Computed values

Crystal	Space group	Case	Functional	Remark	Result
Sr2SnO4 (strontium orthostannate)	P42/ncm, #138	neutral Va_Sr defect, Sr-rich regime	r2SCAN	-	formation energy E_f 9.34 eV
InAlSb2	P-4m2	Al migration by the interstitial mechanism, charge: 3, path: the easiest	HSE06 on a learned potential's paths	-	migration energy barrier 0.77 eV
Zn2PN3	Cmc21	(010) surface, ending in N over Zn2P	r2SCAN	-	surface formation energy 1.59 J/m²
Sc6As5Te(131) slab	C2/m, #12	top layer Sc, then Sc4As5Te	r2SCAN	-	WF 3.85 eV
Ca2Al2O5 (dicalcium aluminate)	Ima2, #46	-	r2SCAN	-	closest Al–O contact distance 1.75 Å; closest Ca–O contact distance 2.32 Å
bulk 2H-tungsten diselenide	-	silver diffusing interstitially, +1 charge state	HSE06	-	migration barrier in the (0 0 1) plane 0.52 eV
Ga2InCl7(010) slab	Pna21, #33	top layer Cl, then a half-occupied layer of Cl and Cl	r2SCAN+rVV10	-	Δz of surface Cl (positive away from the slab center) -0.04 Å
indium titanate	Pnma	erbium dopant on an indium site, Wyckoff position 4c at (0.1, 0.25, 0.08), growth conditions giving the defect its lowest formation energy	r2SCAN with HSE06 band edges	further charges may be stable	E_form (EF at midgap) 0.20 eV